DFT results

Formula & Symmetry & System & Theory & Result \\
\hline
Mg2B & #164 & - & SevenNet-0 (machine-learned potential) & incompressibility 81 GPa \\
Ge3S2Se4 & P-3m1 & - & rVV10 & density of states within about 0.2 eV of the Fermi energy 0.293 states/eV per atom; VRH shear modulus G 15.84 GPa; VRH Young's modulus 41.70 GPa; stiffness matrix element C11 100.5 GPa; stiffness matrix element C12 45.47 GPa; stiffness matrix element C13 19.93 GPa \\
Hg2Ga2Se3Te & #160 & - & rVV10 & heat of formation -0.1 eV/atom \\
Sr9P5N & Cm & - & PET-OMat-S (machine-learned potential) & heat of formation -0.9 eV/atom \\
RbLi2Sb & #225 & - & hybrid DFT (HSE06) & CBM effective mass 0.41 m_e \\
Sc2InAl2N5 & #166 & (0001) biaxial strain, ε = -3.6% & hybrid DFT (HSE06) & theoretical electronic band gap 1.6 eV \\
Ba2Ca4HfO8 & #139 & - & revPBE0+SOC & incompressibility 90 GPa \\
hexagonal GaP & - & (10-10) biaxial strain, ε = +1.2% & GFN1-xTB (tight binding) & strain-induced change in total energy 2.843 meV per atom; half-trace of the in-plane stress tensor (compression negative) 1.655 GPa \\